DFT (LDA) run on ZrPtSe2Te2 in P3m1 finished: density of states within about 0.4 eV of the Fermi level = 0.261 states/eV per atom
DFT-r2SCAN run on Sr2TiTaO6 in Fm-3m, no. 225, point defect N_{i}^0, 30-atom cell finished: density of states within about 0.4 eV of the Fermi level = 0.312 states/eV per atom
DFT-HSE06 run on Sr2Au3Ga in Pmm2, no. 25, point defect Al_{Ga}, 1 in 4 finished: density of states within about 0.4 eV of the Fermi level = 0.462 states/eV per atom
r2SCAN+SOC run on AgAl6 in R-3m, Pb substituting for Ag, 1 in 4 finished: density of states within about 0.4 eV of the Fermi level = 0.335 states/eV per atom